Simulation summary

With r²SCAN+U, we obtain for tetragonal chromium oxide trifluoride (P4₁, no. 76) a density ρ of 3.53 g/cm³ and an energy relative to competing phases of 165 meV per atom.
With r²SCAN+U, we obtain for orthorhombic SrNd₃Ni₂O₈ (Amm2, no. 38) a density ρ of 7.13 g/cm³ and an energy relative to competing phases of -4 meV per atom.
In the lab, LaTe (Fm-3m) shows a density of 6.68 g/cm³ (cubic, theoretical density). Calculations on B1 lanthanum monotelluride with r²SCAN yield a density ρ of 6.46 g/cm³, an energy relative to competing phases of -105 meV per atom, an atomization energy per atom of 4.94 eV atom⁻¹ and a Fermi-level density of states of 0.71 per eV per atom.
Calculations on tetragonal Cu₃GaSe₄ (I4̄2m, no. 121) with r²SCAN yield a density ρ of 5.71 g/cm³, an energy relative to competing phases of -1 meV per atom, an atomization energy per atom of 3.48 eV atom⁻¹ and a Fermi-level density of states of 0.71 per eV per atom.
With HSEsol, we obtain for rhombohedral Ge₃Te₄ (R3̄m, no. 166) a density ρ of 6.55 g/cm³ and an energy relative to competing phases of 38 meV per atom.
With r²SCAN+rVV10, we obtain for CuAu-I ordered In₀.₅Ga₀.₅As a density ρ of 5.50 g/cm³, an energy relative to competing phases of 23 meV per atom and an atomization energy per atom of 3.33 eV atom⁻¹.
Calculations on tetragonal KCu₆P₂ (P4/mmm, no. 123) with r²SCAN yield a density ρ of 5.46 g/cm³, an energy relative to competing phases of 21 meV per atom, an atomization energy per atom of 3.63 eV atom⁻¹ and a Fermi-level density of states of 0.33 per eV per atom.
Calculations on orthorhombic Ba₃ZnO₄ (Pnma, no. 62) with r²SCAN yield a density ρ of 5.82 g/cm³, an energy relative to competing phases of 107 meV per atom and an atomization energy per atom of 4.79 eV atom⁻¹.
In experiments on HfSe2 (P-3m1), the density is 7.46 g/cm³. With r²SCAN, we obtain for CdI2-type hafnium diselenide a density ρ of 7.04 g/cm³, an energy relative to competing phases of -231 meV per atom and an atomization energy per atom of 5.39 eV atom⁻¹.
Calculations on triclinic potassium dimolybdate (P1̄, no. 2) with r²SCAN yield a density ρ of 3.61 g/cm³, an energy relative to competing phases of -20 meV per atom and an atomization energy per atom of 5.24 eV atom⁻¹.
With r²SCAN+D4, we obtain for As2SO6 (P21212) a density ρ of 3.63 g/cm³ and an energy relative to competing phases of -28 meV per atom.
In experiments on SiAs2 (Pbam), the density is 4.3 g/cm³. Calculations on orthorhombic silicon diarsenide with optB86b-vdW yield a density ρ of 4.28 g/cm³ and an energy relative to competing phases of -17 meV per atom.
Calculations on monoclinic CsCdAsO₄ (P2₁/m, no. 11) with r²SCAN yield a density ρ of 5.02 g/cm³, an energy relative to competing phases of 23 meV per atom and an atomization energy per atom of 3.90 eV atom⁻¹.
Calculations on monoclinic Fe₆Ga (C2/m, no. 12) with r²SCAN yield a density ρ of 8.06 g/cm³, an energy relative to competing phases of 1 meV per atom, an atomization energy per atom of 4.48 eV atom⁻¹ and a Fermi-level density of states of 0.51 per eV per atom.
With r²SCAN, we obtain for monoclinic Mn₆AlSi (C2/m, no. 12) a density ρ of 6.02 g/cm³, an energy relative to competing phases of 31 meV per atom, an atomization energy per atom of 3.66 eV atom⁻¹ and a Fermi-level density of states of 0.51 per eV per atom.
With r²SCAN, we obtain for tetragonal Mg₂FeAlPO₃ (P4/nmm, no. 129) a density ρ of 3.91 g/cm³, an energy relative to competing phases of 269 meV per atom, an atomization energy per atom of 5.01 eV atom⁻¹ and a Fermi-level density of states of 0.01 per eV per atom.
With r²SCAN, we obtain for triclinic Zr₇O₁₁N₂ (P1, no. 1) a density ρ of 5.96 g/cm³, an energy relative to competing phases of 36 meV per atom and an atomization energy per atom of 7.40 eV atom⁻¹.
With r²SCAN, we obtain for tetragonal MoSn₂ (I4/mmm, no. 139) a density ρ of 9.49 g/cm³, an energy relative to competing phases of 166 meV per atom, an atomization energy per atom of 3.89 eV atom⁻¹ and a Fermi-level density of states of 0.09 per eV per atom.
Calculations on tetragonal Cr₂GeO₆ (P4₂/mnm, no. 136) with r²SCAN+U yield a density ρ of 5.33 g/cm³, an energy relative to competing phases of 31 meV per atom and a Fermi-level density of states of 0.13 per eV per atom.
Calculations on orthorhombic BaLa₃Te₄ (Cmmm, no. 65) with r²SCAN+rVV10 yield a density ρ of 6.21 g/cm³, an energy relative to competing phases of 33 meV per atom, an atomization energy per atom of 4.99 eV atom⁻¹ and a Fermi-level density of states of 0.58 per eV per atom.
With r²SCAN+rVV10, we obtain for rhombohedral Bi₃AsTe₆ (R3m, no. 160) a density ρ of 7.30 g/cm³, an energy relative to competing phases of 22 meV per atom and an atomization energy per atom of 2.73 eV atom⁻¹.
With r²SCAN, we obtain for cubic Co₂VGe (Fm3̄m, no. 225) a density ρ of 8.56 g/cm³, an energy relative to competing phases of 36 meV per atom, an atomization energy per atom of 4.73 eV atom⁻¹ and a Fermi-level density of states of 0.72 per eV per atom.
Calculations on rhombohedral Li₃Ti₄O₈ (R3̄m, no. 166) with r²SCAN yield a density ρ of 3.89 g/cm³, an energy relative to competing phases of 50 meV per atom, an atomization energy per atom of 6.01 eV atom⁻¹ and a Fermi-level density of states of 0.08 per eV per atom.
Calculations on tetragonal NbVO₅ (P4/nmm, no. 129) with r²SCAN yield a density ρ of 3.96 g/cm³, an energy relative to competing phases of 8 meV per atom and an atomization energy per atom of 6.33 eV atom⁻¹.